HSE gives a Ga atom (bonded to 1 H at 1.84 Å and 4 N at 1.98 to 2.04 Å; bonded to the added H; 4.2 Å into the Al0.25Ga0.75N from the interface at the Ga face (0001) of GaN) (the lower in binding energy of 2 such) at interstitial H (charge -1; 4.8 Å into the Al0.25Ga0.75N from the interface at the Ga face (0001) of GaN) in a stack of Al0.25Ga0.75N grown pseudomorphically on GaN(0001) (remark: one small model of the interface; the alloy is an ordered stand-in) a gallium partial atomic charge (IAO scheme, ground state) of 0.82 e.

HSE predicts that a Ga atom (bonded to 6 O at 1.91 to 2.23 Å; 3.9 Å into the β-Ga2O3 from the interface) in a stack of a-SiO2/β-Ga2O3(001) (remark: one small model of the interface) has a gallium partial atomic charge (IAO scheme, ground state) of 1.12 e.